First-principles data

ZnCoFe4O8 (R3m) was studied in r²SCAN+U, where its magnitude of CQ(Co) equals 2.03 MHz and its max. NQR freq. (Co) equals 0.435 MHz.